Calculated properties

Formula; Case; Theory; Remark; Result
GeSe₂ in non-crystalline form; reaction Ge-Se + H2S → Ge-SH + H-Se of one molecule with one Ge-Se bond, for one representative 2.36 Å Ge–Se bond, attacked Ge coordinated by 4 Se, leaving Se by 2 Ge, Ge–Se–Ge angle 102°; r2SCAN+rVV10; "barely checked against measurements; a learned potential made the glass; probably about 0.2 eV too low, to judge by coupled cluster on molecules"; "reaction barrier measured from the free molecule and the empty glass 1.00 eV; barrier height from the molecule's lowest-energy configuration adjacent to the bond 0.57 eV"
α-cristobalite SiO2(101) with 4.9 single silanols per nm²; "reaction O-W(NtBu)2(NMe2)* + OH → O-W(NtBu)2(OH)* + NMe2 (ligand's substitution by a radical; following O-H* + W(NtBu)2(NMe2)2 → O-W(NtBu)2(NMe2)* + HNMe2; the grafted W is bonded to one O of the surface), 1.63 nm² cell"; r2SCAN+rVV10; "not checked against measurements; depends on whether the radical takes a hydrogen bond"; "ΔE‡ measured from the infinitely separated reactants -1.48 eV; reverse barrier from the adsorbed products 0.27 eV"